{"formula": "In2Mg3Se6", "sg": "R3, #146", "xc": "r2SCANh", "theoretical energy band gap [eV]": 2.11}